Computed values

| crystal | space group | case | method | density of states within about 0.4 eV of the Fermi level [states/eV per atom] |
|---|---|---|---|---|
| Zr6RhSn | Pm-3 | - | rVV10 | 1.160 |
| MgHfPd2 | P63/mmc | Cu substituting for Pd, 1 in 16 | r²SCAN | 0.566 |